DFT results

1. Mg2RhSn (P63/mmc, hexagonal), Au atom occupying a Rh lattice site, 1 of 8 replaced: DFT-r2SCAN unit cell dimension a 4.551 Å, cell length c 8.636 Å, mean dopant-site bond length (CN = 11) 2.935 Å, relative change in mean atomic volume 0.874 %